Computed values

crystal  system  functional  remark  dissociation energy (T = 0 K) [eV]
loss of O⁻ from gaseous PO(OH)⁻ to give P(OH)  -  ωB97M-V//ωB97X-D3(BJ)  not checked against measurements  5.99
reaction SnH3F⁺(g, rearranged) → SnH3(g) + F⁺(g)  -  ωB97M-V//ωB97X-D3(BJ)  not checked against measurements  13.35
gas-phase dissociation AlCl(NHMe)⁻ → AlCl + NHMe⁻  -  ωB97M-V//ωB97X-D3(BJ)  not checked against measurements  3.40
the gas-phase dissociation Mo(NtBu)Br2⁺ → MoBr2 + NtBu⁺ (rearranged)  -  ωB97M-V//ωB97X-D3(BJ)  not checked against measurements  2.90
gas-phase dissociation Ta(NtBu)Br2⁻ → Ta(NtBu)Br⁻ + Br  -  ωB97M-V//ωB97X-D3(BJ)  not checked against measurements; includes a large, rough spin-orbit shift; a ground state's spin is unsure; spin-contaminated  4.27
gas-phase unimolecular decomposition of the C2F5 cation to CF3CF + F⁺  parent molecule: pentafluoroethyl radical  ωB97M-V//ωB97X-D3(BJ)  not checked against measurements  13.01
gas-phase dissociation SiEtCl3⁺ → SiEtCl2⁺ + Cl  -  ωB97M-V//ωB97X-D3(BJ)  not checked against measurements  1.78
gas-phase fragmentation of CuF⁺ to F⁺ and neutral Cu  -  ωB97M-V//ωB97X-D3(BJ)  not checked against measurements; the double hybrid and the other functionals disagree  11.29
gas-phase dissociation TiCl3(OPh)⁺ → TiCl3 + OPh⁺  -  ωB97M-V//ωB97X-D3(BJ)  not checked against measurements  3.05
gas-phase dissociation InMe2(SH)⁻ → InMe2 + SH⁻  -  ωB97M-V//ωB97X-D3(BJ)  not checked against measurements  1.76
gas-phase dissociation 1-C4H8⁺ → CH2CHCH2CH2⁺ (rearranged) + H  parent molecule: 1-butene  ωB97M-V//ωB97X-D3(BJ)  not checked against measurements  1.57
gas-phase dissociation AsH(vinyl)⁻ → As(vinyl) + H⁻  -  ωB97M-V//ωB97X-D3(BJ)  not checked against measurements  3.37
formation of the NO⁻ fragment ion from gas-phase Rh(CO)(NO)⁻ by neutral loss of Rh(CO)  -  ωB97M-V//ωB97X-D3(BJ)  not checked against measurements; unsure, as CCSD(T) disagrees; the double hybrid and the other functionals disagree; spin-contaminated  2.81
the gas-phase dissociation InHF⁺ → InH⁺ + F  -  ωB97M-V//ωB97X-D3(BJ)  not checked against measurements  3.95
dissociation of SiH3(NH2)⁺ into SiH3⁺ and NH2 in the gas phase  -  ωB97M-V//ωB97X-D3(BJ)  not checked against measurements  2.90
gas-phase dissociation AlH2(NEtMe2)⁻ → AlH(NEtMe2) + H⁻  -  ωB97M-V//ωB97X-D3(BJ)  not checked against measurements  1.98